Q: What does PET-OMat-S (machine-learned potential) give for orthorhombic ordered SrMn2Sn0.5Si1.5 (space group Amm2)?
A: The cell volume per atom is 19.0 Å³/atom.

Task: estimate the r²SCAN+D3(BJ) result for monoclinic ordered W0.5Mo0.5VSe4 (space group Cm) ((100) biaxial strain, ε = -2.4%).
Answer: a-axis length 13.01 angstrom, unit-cell parameter b 3.229 angstrom, cell length c 11.18 angstrom, theoretical density 7.242 g cm⁻³, ⟨dNN⟩ 2.462 angstrom and distance from vanadium to the closest atom in its first coordination shell 2.406 angstrom